Simulation summary

| compound | space group | functional | remark | calculated VBM–CBM gap [eV] |
|---|---|---|---|---|
| monoclinic Hg4ZnCdTe6 | C2 | PBE0@PBE | doubtful: the k-points may have missed a band edge, or a crossing of bands | 1.4 |